Calculated properties

At the RPA@r2SCAN level, Zr3NbN4 (space group Pm-3m, no. 221) (remark: doubtful: the cell and its end members may not have kept one structure) shows an energy of mixing ΔE_mix (reference states: ZrN and NbN, both in space group Fm-3m) of 2.760 meV/atom. At the HSE06 level, ZrNb3N4 (space group Pm-3m, no. 221) (remark: doubtful: the cell and its end members may not have kept one structure) shows an energy of mixing ΔE_mix (reference states: ZrN and NbN, both in space group Fm-3m) of 18.13 meV/atom. According to LAK, ZrNbN2 (space group P4/mmm, no. 123) (remark: doubtful: the cell and its end members may not have kept one structure) has an energy of mixing ΔE_mix (reference states: ZrN and NbN, both in space group Fm-3m) of -0.383 meV/atom.